Computed values

Al<sub>2</sub>BaO<sub>4</sub> (P6<sub>3</sub>22, #182), under uniaxial strain of -0.75% in the [1-100] direction by DFT-PBEsol -> lowest zone-center optical phonon frequency (negative if imaginary) 41.96 cm-1